Calculated properties

P-3m1 SrMg2N2(0001) on F-43m CdTe(110); r²SCAN+rVV10 with HSE06 band edges; ΔE_v (SrMg2N2 relative to CdTe) -0.0661 eV; ΔE_c (SrMg2N2 relative to CdTe) 1.59 eV
Ca2GeO4(101)/HgCdTe2(001) [zincblende (100)] heterointerface; r²SCAN+rVV10 with HSE06 band edges; ΔE_v (Ca2GeO4 relative to HgCdTe2) -1.96 eV; ΔE_c (Ca2GeO4 relative to HgCdTe2) 3.06 eV
R-3c GaF3(01-12) on R-3c Ga2O3(01-12); r²SCAN+rVV10 with HSE06 band edges; ΔE_v (GaF3 relative to Ga2O3) -2.10 eV; ΔE_c (GaF3 relative to Ga2O3) 1.03 eV
Ama2 Sr2SnS4(010) on P-3m1 HfSe2(0001); r²SCAN+rVV10; interface separation energy 0.266 J/m²; minimum interfacial distance 3.19 Å; interface dipole Δ -0.361 eV
Au(111) on Al2O3(0001) (corundum structure); r²SCAN+rVV10; interfacial distance 2.32 Å
BaAl2O4(0001) with a Pd(111) overlayer; r²SCAN+rVV10 with HSE06 band edges (remark: this method failed a lab check: a barrier's change between two metals on one substrate); Schottky barrier to the conduction band 2.81 eV; Schottky barrier to the valence band 2.83 eV
body-centered cubic W(100) with a Ni3Si(100) overlayer; r²SCAN+rVV10; interface separation energy 5.70 J/m²; minimum interfacial distance 2.36 Å; contact potential across the interface 0.656 eV
cubic TaN(100) with a TaIr3(100) overlayer; r²SCAN+rVV10; interface separation energy 4.34 J/m²; minimum interfacial distance 2.40 Å; contact potential across the interface 1.95 eV
P4/nmm LiOH(001) on R-3c TeO3(01-12); r²SCAN+rVV10 with HSE06 band edges; ΔE_v (LiOH relative to TeO3) 2.09 eV; ΔE_c (LiOH relative to TeO3) 5.13 eV
Pb0.5Ba0.5ZrO3/Pb0.5Ba0.5SnO3 heterostructure on BaSnO3(001); a dielectric-dependent hybrid+SOC (remark: this method failed a lab check: barrier for electrons); ΔE_c (Pb0.5Ba0.5SnO3 relative to Pb0.5Ba0.5ZrO3) -2.03 eV
Ni(111) deposited on SrHfO3(001); r²SCAN+rVV10 with HSE06 band edges; Schottky barrier to the conduction band 2.28 eV
GaS(0001)/CaCd2P2(0001) heterointerface; r²SCAN+rVV10 with HSE06 band edges; ΔE_v (GaS relative to CaCd2P2) -1.84 eV; ΔE_c (GaS relative to CaCd2P2) -1.18 eV
YSi on BP(110); r²SCAN with HSE06 band edges (remark: this method failed a lab check: a barrier's change between two contacts on one III–V crystal; this method failed a lab check: a barrier's change between two nitrides or other such compounds on Si or Ge); Schottky barrier to the conduction band 1.48 eV; Schottky barrier to the valence band 0.469 eV
monolayer PtTeS stacked on monolayer WSTe; HSE06 with r²SCAN's spin-orbit shift (remark: unreliable, as it has next to no gap); computed band gap of WSTe 1.65 eV; computed band gap of PtTeS 1.23 eV
Pb contact to CdSe(0001); r²SCAN; interfacial energy per unit area (γ_int) 0.121 J/m²
Pnma CaZrO3(010) on I-42d CuGaS2(101); r²SCAN+rVV10 with HSE06 band edges; ΔE_v (CaZrO3 relative to CuGaS2) -1.65 eV; ΔE_c (CaZrO3 relative to CuGaS2) 1.79 eV